PBE+D4 run on Al4PAs2Sb, (11-20)-oriented film, thickness: approx. 8 Å, indexing: ordered cell, substitution: N for outermost Sb finished: E_vac − E_CBM = 4.0 eV